Calculated properties

Calculations on 3C-IrSrO3 with r2SCAN yield a site moments (Ir) of 0.46 μB.

Calculations on RhNiF6 (R-3) with r2SCAN+U yield a site moments (Ni) of 1.76 μB, a site moments (Rh) of 0.60 μB and a site moments (F) of 0.07 μB.

With r2SCAN, we obtain for BaZnF5 (Immm) a site moments (Zn) of 0.30 μB.

With r2SCAN, we obtain for IrU2C2 (I4/mmm) a site moments (U) of 1.15 μB, a site moments (Ir) of -0.22 μB and a site moments (C) of -0.13 μB.

Calculations on VAgP2Se6 (P1) with r2SCAN+rVV10 yield a site moments (V) of 1.84 μB.

With r2SCAN+U, we obtain for VBa2O4 (P21/c) a site moments (V) of 0.69 μB.